Within r2SCAN+rVV10, the band of the antisymmetric Si-H stretch of SiH2 bonded to Ge and Si (one mode per cell) at the reacting site before the step SiH2* → SiH* + H* (bridging neighbouring atoms of two dimers in one row (Si and Ge)) on otherwise clean Si(001)-2×1 (2.4 nm² cell) is found to have a band position (harmonic approximation) of 2179 cm^-1, an anharmonic wavenumber estimated from a Morse potential of 2098 cm^-1 and a harmonic frequency of the deuterated isotopologue (D replacing H) of 1575 cm^-1. Within PBEsol at r2SCAN's lattice, the carbon–hydrogen complex (C_Al–Hᵢ) in corundum (aluminium oxide) (charge +2, C1 symmetry, local vibrational mode: the 3rd highest of 6) (remark: its lab check passed, but had no case like this; may depend on the cell's size and k-points) is found to have a harmonic wavenumber ν̃ of 1470 cm^-1.